Calculated properties

compound, symmetry, case, functional, remark, surface formation energy [J/m2]
AlZrTaO6, P42nm, "(100) surface, 4.7 Å film", r2SCAN+D3(BJ)-ATM, -, 1.41
Ba3AuAg3, C2/m, "(001) surface, 15.9 Å film", hybrid DFT (HSE06), doubtful: it includes the strain energy of another functional's geometry, 0.42
post-perovskite MgGeO3, Cmcm, "(110) surface, 10.8 Å film", HISS+SOC, doubtful: it includes the strain energy of another functional's geometry, 1.67
PdHfSb, Pnma, "(010) facet, 8.7 Å thick film", PET-MAD-S 1.6 (machine-learned potential), -, 1.19
Si4C3Ge, Pmc21, "(110) facet, 8.6 Å thick film", DFT (r2SCAN), -, 1.57
Ga2Zn4Y, Cmmm, "(110) facet, 3.9 Å thick film", DFT (LDA), doubtful: it includes the strain energy of another functional's geometry, 1.61
AgPt2B, R3m, "(11-20) facet, 9.1 Å thick film", DFT (PBEsol), -, 1.49
SnCu2Te3, Imm2, "(100) facet, 6.5 Å thick film", DFT (r2SCAN), -, 0.37